First-principles data

- Mg2NiRh (#123): r²SCAN electronic DOS at the Fermi energy 0.38 per eV per atom
- AgCu8Se6 (R-3): r²SCAN electronic DOS at the Fermi energy 0.64 per eV per atom
- Sc3Co2Ga7 (#10): r²SCAN electronic DOS at the Fermi energy 0.45 per eV per atom
- BaMg2AgZn (#107): r²SCAN electronic DOS at the Fermi energy 0.69 per eV per atom
- Ba8MgZn2 (#12): r²SCAN electronic DOS at the Fermi energy 0.90 per eV per atom
- Y4Pd2Ga5 (#10): r²SCAN electronic DOS at the Fermi energy 0.53 per eV per atom
- BaZnGa2Si (Imm2): r²SCAN electronic DOS at the Fermi energy 0.20 per eV per atom
- FeNi2Rh3 (#65): r²SCAN electronic DOS at the Fermi energy 0.83 per eV per atom
- NiPd6Al (#65): r²SCAN electronic DOS at the Fermi energy 0.60 per eV per atom
- Sn2Se2S (Cmc21): r2SCAN+rVV10 electronic DOS at the Fermi energy 0.46 per eV per atom
- Mn3FePd12 (#123): r²SCAN electronic DOS at the Fermi energy 0.76 per eV per atom
- V2FeNi5 (Pbam): r²SCAN electronic DOS at the Fermi energy 0.66 per eV per atom
- Ba2AgGa2 (#12): r²SCAN electronic DOS at the Fermi energy 0.55 per eV per atom
- K2TeCl5 (#63): r2SCAN+rVV10 electronic DOS at the Fermi energy 0.075 per eV per atom
- SrIn2Ga (#38): r²SCAN electronic DOS at the Fermi energy 0.33 per eV per atom
- VNi6Al3 (P21/m): r²SCAN electronic DOS at the Fermi energy 0.57 per eV per atom
- Hf2Ir3Sn2 (#160): r²SCAN electronic DOS at the Fermi energy 0.49 per eV per atom
- Sr2Y2Bi2P (I4/mmm): r2SCAN+rVV10 electronic DOS at the Fermi energy 0.61 per eV per atom
- SrPt2Ga (#166): r²SCAN electronic DOS at the Fermi energy 0.38 per eV per atom
- ScFeRu2C (#123): r²SCAN electronic DOS at the Fermi energy 0.39 per eV per atom
- Sc3FeCo2 (P4/mmm): r²SCAN electronic DOS at the Fermi energy 0.60 per eV per atom
- CuMnTiS4 (#74): r²SCAN electronic DOS at the Fermi energy 0.27 per eV per atom
- La8Si5As (#82): r²SCAN electronic DOS at the Fermi energy 0.81 per eV per atom
- CeMgSi2 (#141): r²SCAN electronic DOS at the Fermi energy 0.42 per eV per atom
- Mg2Rh2Ge (Immm): r²SCAN electronic DOS at the Fermi energy 0.41 per eV per atom
- TiRhPdAu (#47): r²SCAN electronic DOS at the Fermi energy 0.19 per eV per atom
- La3AuN (#127): r2SCAN+rVV10 electronic DOS at the Fermi energy 0.72 per eV per atom
- Ca3La2Mg4 (P-3m1): r²SCAN electronic DOS at the Fermi energy 0.91 per eV per atom
- Mg12RhCu6 (Im-3): r²SCAN electronic DOS at the Fermi energy 0.25 per eV per atom
- PuPt (Cmcm): r²SCAN electronic DOS at the Fermi energy 0.85 per eV per atom
- Y4PdGe3 (#25): r²SCAN electronic DOS at the Fermi energy 0.64 per eV per atom
- Ta2IrSe6 (C2/m): r2SCAN+rVV10 electronic DOS at the Fermi energy 0.17 per eV per atom